GaBr$_{2}$⁺ + F + 2e⁻ channel in electron ionization of gaseous GaFBr$_{2}$; B2GP-PLYP-D3(BJ)//ωB97X-D3(BJ) (remark: not checked against measurements); 0 K thermochemical threshold energy 12.88 eV
the gas-phase ion-pair formation e⁻ + TeH(SMe) → Te(SMe)⁺ + H⁻ + e⁻; r2SCAN-D4//ωB97X-D3(BJ) (remark: not checked against measurements; a ground state's spin is unsure); 0 K thermochemical threshold energy 9.87 eV
gas-phase DEA reaction ReO$_{2}$F$_{3}$ + e⁻ → ReO$_{2}$F$_{2}$⁻ + F; ωB97M-V//ωB97X-D3(BJ) (remark: not checked against measurements); 0 K thermochemical threshold energy 1.24 eV
gas-phase EI fragmentation pathway FeBr$_{2}$(CO) + e⁻ → FeBr(CO) + Br⁺ + 2e⁻; B2GP-PLYP-D3(BJ)//ωB97X-D3(BJ) (remark: not checked against measurements); 0 K thermochemical threshold energy 14.35 eV
gas-phase dissociative electron attachment e⁻ + Ir(CNMe) → Ir⁻ + CNMe, CNMe: methyl isocyanide; ωB97M-V//ωB97X-D3(BJ) (remark: not checked against measurements); 0 K thermochemical threshold energy 1.12 eV
gas-phase dissociative ionization e⁻ + Si(OH)(OEt)3 → Si(OEt)3⁺ + OH + 2 e⁻; PBE0-D3(BJ)//ωB97X-D3(BJ) (remark: not checked against measurements); 0 K thermochemical threshold energy 11.52 eV
non-resonant production of the Ge⁺/F⁻ ion pair by electron impact on gaseous GeF; ωB97M-V//ωB97X-D3(BJ) (remark: not checked against measurements); 0 K thermochemical threshold energy 9.60 eV
the gas-phase dissociative electron attachment e⁻ + W(OMe)3 → W(OMe)2⁻ + OCH3; ωB97M-V//ωB97X-D3(BJ) (remark: not checked against measurements); 0 K thermochemical threshold energy 3.49 eV
gas-phase dissociative ionization e⁻ + EtCp → C5H4 (SMILES [C]1C=CC=C1) + C2H5⁺ + 2 e⁻, parent molecule: ethylcyclopentadienyl radical; r2SCAN-D4//ωB97X-D3(BJ) (remark: not checked against measurements); 0 K thermochemical threshold energy 12.39 eV
gas-phase dissociative ionization e⁻ + ZrF4(SMe2) → ZrF3(SMe2) + F⁺ + 2 e⁻; r2SCAN-D4//ωB97X-D3(BJ) (remark: not checked against measurements); 0 K thermochemical threshold energy 24.22 eV
reaction BeF$_{2}$(g) + e⁻ → BeF⁺(g) + F⁻(g) + e⁻; ωB97M-V//ωB97X-D3(BJ) (remark: not checked against measurements); 0 K thermochemical threshold energy 12.78 eV
the gas-phase ion-pair formation e⁻ + GaCl2(OMe) → GaCl(OMe)⁺ + Cl⁻ + e⁻; B2GP-PLYP-D3(BJ)//ωB97X-D3(BJ) (remark: not checked against measurements); 0 K thermochemical threshold energy 8.39 eV
the gas-phase dissociative ionization e⁻ + C2H3 → CH2C + H⁺ + 2 e⁻, parent molecule: vinyl radical; PBE0-D3(BJ)//ωB97X-D3(BJ) (remark: not checked against measurements); 0 K thermochemical threshold energy 17.17 eV
the gas-phase dissociative electron attachment e⁻ + (SiMe2OMe)2O → CH3Si(O)(CH3)OSi(CH3)2OCH3 + CH3⁻, parent molecule: 1,3-dimethoxytetramethyldisiloxane; B2GP-PLYP-D3(BJ)//ωB97X-D3(BJ) (remark: not checked against measurements); 0 K thermochemical threshold energy 3.99 eV
gas-phase EI fragmentation pathway AsOCl$_{2}$ + e⁻ → AsCl$_{2}$ + O⁺ + 2e⁻; B2GP-PLYP-D3(BJ)//ωB97X-D3(BJ) (remark: not checked against measurements); 0 K thermochemical threshold energy 16.78 eV
the gas-phase ion-pair formation e⁻ + IrO(OH)2 → IrO(OH)⁺ + OH⁻ + e⁻; B2GP-PLYP-D3(BJ)//ωB97X-D3(BJ) (remark: not checked against measurements); 0 K thermochemical threshold energy 10.78 eV
the gas-phase dissociative ionization e⁻ + NbCl4(NHMe) → NbCl3(NHMe) + Cl⁺ + 2 e⁻; r2SCAN-D4//ωB97X-D3(BJ) (remark: not checked against measurements); 0 K thermochemical threshold energy 16.26 eV
gas-phase CO⁺ formation via e⁻ + Cr(CO)$_{4}$ → Cr(CO)$_{3}$ + CO⁺ + 2e⁻; ωB97M-V//ωB97X-D3(BJ) (remark: the double hybrid and the other functionals disagree; a ground state's spin is unsure); 0 K thermochemical threshold energy 15.48 eV
gas-phase ion-pair formation e⁻ + MoCl3(NCMe) → MoCl3⁻ + MeCN⁺ + e⁻, NCMe: acetonitrile; r2SCAN-D4//ωB97X-D3(BJ) (remark: not checked against measurements); 0 K thermochemical threshold energy 10.22 eV
RhF(OH) + F⁻ channel of DEA to gaseous RhF$_{2}$(OH); ωB97M-V//ωB97X-D3(BJ) (remark: not checked against measurements); 0 K thermochemical threshold energy -0.50 eV
CBrI$_{2}$ + Cl⁻ channel of DEA to gaseous CClBrI$_{2}$; r2SCAN-D4//ωB97X-D3(BJ) (remark: not checked against measurements); 0 K thermochemical threshold energy -0.93 eV
reaction Ir(CO)$_{4}$(g) + e⁻ → Ir(CO)$_{3}$⁻(g) + CO⁺(g) + e⁻; B2GP-PLYP-D3(BJ)//ωB97X-D3(BJ) (remark: not checked against measurements); 0 K thermochemical threshold energy 12.67 eV
ReF$_{3}$ + F⁻ channel of DEA to gaseous ReF$_{4}$; ωB97M-V//ωB97X-D3(BJ) (remark: not checked against measurements); 0 K thermochemical threshold energy 1.23 eV
dissociative ionization channel Al(allyl)(g) + e⁻ → Al(g) + allyl⁺(g) + 2 e⁻; r2SCAN-D4//ωB97X-D3(BJ) (remark: not checked against measurements); 0 K thermochemical threshold energy 10.86 eV
gas-phase ion-pair formation e⁻ + Nb(NMe2)4 → Nb(NMe2)3⁺ + NMe2⁻ + e⁻; ωB97M-V//ωB97X-D3(BJ) (remark: not checked against measurements); 0 K thermochemical threshold energy 8.22 eV
the gas-phase dissociative electron attachment e⁻ + CH3C≡CH → CH3CC + H⁻, parent molecule: propyne; B2GP-PLYP-D3(BJ)//ωB97X-D3(BJ) (remark: not checked against measurements); 0 K thermochemical threshold energy 5.23 eV
the gas-phase dissociative ionization e⁻ + GeMeF3 → GeF3 + CH3⁺ + 2 e⁻; PBE0-D3(BJ)//ωB97X-D3(BJ) (remark: not checked against measurements); 0 K thermochemical threshold energy 13.57 eV
the gas-phase ion-pair formation e⁻ + Ag(OH) → Ag⁺ + OH⁻ + e⁻; PBE0-D3(BJ)//ωB97X-D3(BJ) (remark: not checked against measurements); 0 K thermochemical threshold energy 8.24 eV
gas-phase dissociative ionization e⁻ + YCl2(OEt) → YCl(OEt) + Cl⁺ + 2 e⁻; CCSD(T)//ωB97X-D3(BJ) (remark: not checked against measurements); 0 K thermochemical threshold energy 18.20 eV
the gas-phase dissociative ionization e⁻ + YCl2Br → YClBr⁺ + Cl + 2 e⁻; ωB97M-V//ωB97X-D3(BJ) (remark: not checked against measurements); 0 K thermochemical threshold energy 11.90 eV
gas-phase ion-pair formation e⁻ + SiMeCl → SiMe⁺ + Cl⁻ + e⁻; CCSD(T)//ωB97X-D3(BJ) (remark: not checked against measurements); 0 K thermochemical threshold energy 7.99 eV
the gas-phase ion-pair formation e⁻ + MoO2H → MoO2⁺ + H⁻ + e⁻; B2GP-PLYP-D3(BJ)//ωB97X-D3(BJ) (remark: not checked against measurements; spin-contaminated); 0 K thermochemical threshold energy 11.11 eV